DFT results

Q: What does B3LYP-D4/C-PCM give for the first intermediate in the aqueous cleavage of the Si-Ge bond of Si(OH)3-GeH3 (a cluster model of SiGe) by HF with H3O⁺ (3 further explicit waters, etchant at 1 mol/L, its parts already together, associative path; at this point: adduct)?
A: The Si-Ge distance (bond to the leaving group) is 2.395 Å, the Si-F distance (new bond) is 1.738 Å and the angle between the new bond and the bond to the leaving group is 89 degrees.

Task: estimate the B3LYP-D4/C-PCM result for the 3rd TS for Si-Ge cleavage with NH2O⁻(aq) as the etching species and the SiH(OH)2-GeH3 cluster standing in for SiGe (3 further explicit waters, etchant at 1 mol/L, associative path; at this point: H transfer).
Answer: Si-Ge distance (bond to the leaving group) 4.188 Å and magnitude of the imaginary frequency 1378 cm-1

Task: estimate the B3LYP-D4/C-PCM result for the first transition state in the aqueous cleavage of the Si-Ge bond of Si(OH)3-Ge(SiH3)3 (a cluster model of SiGe) by HF (3 further explicit waters, etchant at 1 mol/L, associative path; at this point: Si-F forms).
Answer: Si-Ge distance (bond to the leaving group) 2.382 Å, magnitude of the imaginary frequency 165 cm-1, Si-F distance (forming bond) 2.209 Å and angle between the forming bond and the bond to the leaving group 81 degrees

Task: estimate the B3LYP-D4/C-PCM result for the third stable intermediate for F⁻ attack breaking the Si-Ge bond in water, SiH2(GeH3)-GeH3 cluster representing SiGe (1 further explicit water, etchant at 1 mol/L, associative path; at this point: with the bond broken and a new group on the center).
Answer: Si-Ge distance (bond to the leaving group) 4.662 Å

Q: What does B3LYP-D4/C-PCM give for aqueous Si(GeH3)(SiH3)(OH)-GeH3 (before any attack on the bond shown by the dash)?
A: The Si-Ge distance (bond to the leaving group) is 2.400 Å.

Task: estimate the B3LYP-D4/C-PCM result for Si(GeH3)(OH)2-GeH3 + F⁻ in water, first intermediate of Si-Ge bond cleavage (cluster model of SiGe) (no further explicit waters, etchant at 1 mol/L, associative path; at this point: adduct).
Answer: Si-Ge distance (bond to the leaving group) 2.424 Å, Si-F distance (new bond) 1.771 Å and angle between the new bond and the bond to the leaving group 86 degrees

Q: What does B3LYP-D4/C-PCM give for the INT2 structure on the aqueous-phase pathway for Si–Ge scission of Si(OH)3-Ge(SiH3)3 (a molecular model of SiGe) by the HF2⁻ anion (3 further explicit waters, etchant at 1 mol/L, associative path; at this point: with the bond broken and a new group on the center)?
A: The Si-Ge distance (bond to the leaving group) is 4.218 Å, the Si-F distance (new bond) is 1.611 Å and the angle between the new bond and the bond to the leaving group is 102 degrees.

Q: What does B3LYP-D4/C-PCM give for the initial intermediate in aqueous-phase Si–Ge bond breaking by HF in the SiH2(GeH3)–GeH3 cluster model of SiGe (6 further explicit waters, etchant at 1 mol/L, associative path; at this point: adduct)?
A: The Si-Ge distance (bond to the leaving group) is 2.508 Å, the Si-F distance (new bond) is 1.950 Å and the angle between the new bond and the bond to the leaving group is 176 degrees.